Within HSE06, near-interfacial V_O defect with one N atom added, a-HfO$_{2}$ on a-SiO$_{2}$ (at a depth of 5.5 Å in amorphous HfO$_{2}$ from interface 1) (remark: one site in one model; the defect moves or rebonds away from this site; includes a wider rearrangement of the stack; an unsure charge correction; this method missed its lab check) is found to have a Fermi level above the amorphous HfO$_{2}$ VBM at which charge states +4 and 0 have equal formation energy of 2.22 eV. Zn on Hf's site near the interface of amorphous HfO2 on amorphous InGaZn4O7 (1.0 Å into the amorphous HfO2 from interface 1, at a site bonded to 5 O) was studied in HSE06 (remark: one site in one model; a metastable level; involves a charge at which the stack's own anions bond to each other; this method missed its lab check), where its Fermi level above the amorphous HfO$_{2}$ VBM at which charge states +1 and 0 have equal formation energy equals 0.93 eV and its CTL (+1/0) depth below the a-HfO$_{2}$ CBM equals 4.62 eV.